HSE06 run on Cu₃BiSe₄ in P4̄3m, #215 finished: average DOS within approximately ±0.2 eV of the Fermi level = 0.298 states/eV per atom
LAK run on Zr₅C₂N₃ in P6̄m2, #187 finished: average DOS within approximately ±0.2 eV of the Fermi level = 0.447 states/eV per atom
optB88-vdW run on HfSeTe in P3m1, #156 finished: average DOS within approximately ±0.2 eV of the Fermi level = 0.139 states/eV per atom
HSE06 run on V2CGe in P63/mmc finished: average DOS within approximately ±0.2 eV of the Fermi level = 0.408 states/eV per atom
MS1 run on CaNiGa₆ in P4/mmm, #123 finished: average DOS within approximately ±0.2 eV of the Fermi level = 0.277 states/eV per atom
SCAN run on Cu₃Te₂ in P4mm, #99, in the Ag₃Te₂ lattice (remark: doubtful: a control may not isolate what it is meant to, or may not be quite as described) finished: average DOS within approximately ±0.2 eV of the Fermi level = 0.458 states/eV per atom
r²SCAN+rVV10 run on CaOs2Al3 in P4/mmm finished: average DOS within approximately ±0.2 eV of the Fermi level = 0.642 states/eV per atom
MS-B86bl run on CaLa₂InN in P4/mmm, #123 finished: average DOS within approximately ±0.2 eV of the Fermi level = 0.426 states/eV per atom
LDA run on CaAuAg in Imma, #74, in the CaRhAg lattice finished: average DOS within approximately ±0.2 eV of the Fermi level = 0.571 states/eV per atom
SCAN run on Mg3ZrRh4 in R-3m finished: average DOS within approximately ±0.2 eV of the Fermi level = 0.388 states/eV per atom
HSE06 run on TaSnSSe3 in P3m1 finished: average DOS within approximately ±0.2 eV of the Fermi level = 0.465 states/eV per atom
HSE06 run on HfTiW₆ in Cmmm, #65 finished: average DOS within approximately ±0.2 eV of the Fermi level = 0.627 states/eV per atom